Simulation summary

amorphous MoO3 slab with a surface OH density of 4.1 per nm², modeling the native oxide on molybdenum, MoO2Cl2 adsorbed on a full inhibitor layer of acetic acid (bound by AcOH + OH* → C2H3O2* + H2O; 4.1 per nm²), less one molecule per cell,, 1.46 nm² supercell
functional: r2SCAN+rVV10
remark: a structure isn't fully relaxed; one patch of a glass that a learned potential made; the reference layer relaxed to a lower form
d_min(Mo_molecule–O_surface): 2.36 Å
vertical position of the precursor's Mo atom relative to the topmost non-hydrogen atom of the unperturbed layer, positive above: 0.6 Å
Q_Bader(adsorbate): -0.02 e

Ru(0001) + (2×2)-O_hcp at θ = 1/4, MoCl5 adsorbed, 1.01 nm² supercell
functional: r2SCAN+rVV10
d_min(Mo_molecule–O_surface): 2.06 Å
d_min(Mo_molecule–Ru_surface): 2.78 Å
d_min(Cl_molecule–Ru_surface): 2.43 Å
relative lengthening of the molecule's most elongated Mo-Cl bond upon adsorption: 14 %
Q_Bader(adsorbate): -0.64 e